DFT results

Formula, Symmetry, System, Theory, Lattice strain perpendicular to the (0001) planes [%]
Au2 Li1, P-3m1, +2.4% isotropic strain within the (0001) plane, PBEsol, -1.605
ordered Mg0.625Hg0.375S0.5Se0.5, R3m, -3% isotropic strain within the (0001) plane, PBE, 2.506
ordered Cd0.5Zn0.5S0.5Se0.5, P3m1, +1.2% isotropic strain within the (0001) plane, PBE, -0.833
α-disodium disulfide, -, +0.8% isotropic strain within the (0001) plane, PBE, -0.266